tetragonal intermetallic BaSrGa$_2$Sn$_2$ [P4mm], on the lattice of BaSrGa2Al2 by r2SCAN => density of states within about 0.2 eV of the Fermi energy 0.642 states/eV per atom, unscreened plasma energy averaged over polarisation directions 4.241 eV, intraband plasma energy for polarisation parallel to the basal plane 4.961 eV, Drude plasma frequency for light polarized along c 2.177 eV, bulk resistivity × MFP, directional mean 17.30 10⁻¹⁶ Ω m², resistivity–mean free path product in the basal plane 13.46 10⁻¹⁶ Ω m²
trigonal titanium platinum selenide TiPt$_2$Se$_6$ [P$\bar{3}$m1], at 8 GPa by r2SCAN => density of states within about 0.2 eV of the Fermi energy 0.245 states/eV per atom
Cu3PS4 [P-43m] by vdW-DF3-opt1 => density of states within about 0.2 eV of the Fermi energy 0.191 states/eV per atom
TaN [P-62m] by SG4 => density of states within about 0.2 eV of the Fermi energy 0.095 states/eV per atom
orthorhombic ordered Sn$_{0.25}$Si$_{0.75}$ [Cmcm], -1% biaxial strain in the (001) plane by r2SCAN => density of states within about 0.2 eV of the Fermi energy 0.092 states/eV per atom, strain energy per atom 2.278 meV/atom, avg. in-plane stress (+ = tension) -1.649 GPa
orthorhombic intermetallic CoCu$_2$Al [Pmmm] by PBEsol => density of states within about 0.2 eV of the Fermi energy 0.528 states/eV per atom, average band velocity magnitude at E$_F$ 3.307 10⁵ m/s, G$_{Hill}$ 81.16 GPa, aggregate Young's modulus Y (VRH) 211.4 GPa, unscreened plasma energy averaged over polarisation directions 4.367 eV, bulk resistivity × MFP, directional mean 12.69 10⁻¹⁶ Ω m²
tetragonal intermetallic CaHf$_2$Pt$_3$ [P4/mmm] by WC => density of states within about 0.2 eV of the Fermi energy 0.597 states/eV per atom
HfRuNiAl [F-43m] by vdW-DF3-opt2 => density of states within about 0.2 eV of the Fermi energy 0.643 states/eV per atom, average band velocity magnitude at E$_F$ 4.084 10⁵ m/s
hexagonal yttrium platinum arsenide YPtAs [P$\bar{6}$m2] by WC => density of states within about 0.2 eV of the Fermi energy 0.409 states/eV per atom, average band velocity magnitude at E$_F$ 5.200 10⁵ m/s
hexagonal nickel gallium oxide NiGaO$_3$ [P6$_3$/mmc], +0.5% biaxial strain in the (11-20) plane by PBEsol => density of states within about 0.2 eV of the Fermi energy 0.256 states/eV per atom, electron spin polarization in an energy window around E$_F$ 99.29 %, maximum local spin moment 0.768 μB, strain energy per atom 0.320 meV/atom, avg. in-plane stress (+ = tension) 1.000 GPa
tetragonal hafnium tin arsenide Hf$_2$SnAs$_3$ [P$\bar{4}$m2], on the lattice of Hf2GeAs3 by N12-SX => density of states within about 0.2 eV of the Fermi energy 0.191 states/eV per atom
layered LiMoO$_2$ [R$\bar{3}$m], at 4 GPa by vdW-DF3-opt1 => density of states within about 0.2 eV of the Fermi energy 0.240 states/eV per atom, average band velocity magnitude at E$_F$ 6.615 10⁵ m/s